| crystal | symmetry | functional | result |
|---|---|---|---|
| CoPt7 | Fm-3m | r2SCAN | density 19.76 g/cm³; energy above competing phases 3 meV/atom; cohesive energy 5.62 eV/atom; states at Fermi level 0.95 per eV per atom |
| BaNi2P4 | Immm, orthorhombic | r2SCAN | density 5.12 g/cm³; energy above competing phases -14 meV/atom; cohesive energy 4.31 eV/atom; states at Fermi level 0.27 per eV per atom |
| CuTe7Se8O32 | P1 | r2SCAN | density 4.68 g/cm³; energy above competing phases 26 meV/atom; cohesive energy 3.58 eV/atom |
| ordered Mg0.75Zn0.25Te | Pmn21, orthorhombic | r2SCAN+rVV10 | density 4.20 g/cm³; energy above competing phases 12 meV/atom; cohesive energy 3.04 eV/atom |
| BaRhSb2 | Cmcm, orthorhombic | r2SCAN+rVV10 | density 7.44 g/cm³; energy above competing phases -10 meV/atom; cohesive energy 4.30 eV/atom; states at Fermi level 0.43 per eV per atom |
| Gd5Bi3 | P63/mcm | r2SCAN+rVV10 | density 9.88 g/cm³; energy above competing phases 0 meV/atom; cohesive energy 4.55 eV/atom; states at Fermi level 0.37 per eV per atom |
| Cu2PSe3 | C2/m, monoclinic | r2SCAN | density 5.24 g/cm³; energy above competing phases 52 meV/atom; cohesive energy 3.27 eV/atom |
| Zr2CoCuGe2 | P21/m, monoclinic | r2SCAN | density 7.85 g/cm³; energy above competing phases 2 meV/atom; cohesive energy 5.29 eV/atom; states at Fermi level 0.38 per eV per atom |
| Ta2W5 | R-3m, rhombohedral | LDA | density 19.20 g/cm³; energy above competing phases 3 meV/atom; states at Fermi level 0.40 per eV per atom |
| TaNb6Al | Cmmm, orthorhombic | r2SCAN | density 8.97 g/cm³; energy above competing phases 47 meV/atom; cohesive energy 6.33 eV/atom; states at Fermi level 1.08 per eV per atom |
| Tl16Hg7PtTe16 | P1, triclinic | r2SCAN+rVV10 | density 8.78 g/cm³; energy above competing phases 53 meV/atom; cohesive energy 2.47 eV/atom |
| LaAgSb2 | P4/nmm, tetragonal | r2SCAN+rVV10 | density 7.71 g/cm³; energy above competing phases -63 meV/atom; cohesive energy 4.11 eV/atom; states at Fermi level 0.17 per eV per atom |